DFT results

Au8Ge (I4/mmm); DFT-r2SCAN; density of states within about 0.4 eV of the Fermi level 0.319 states/eV per atom
ω-titanium, Sc_{Ti} (14-fold site), 1 in 36; rev-vdW-DF2; density of states within about 0.4 eV of the Fermi level 1.158 states/eV per atom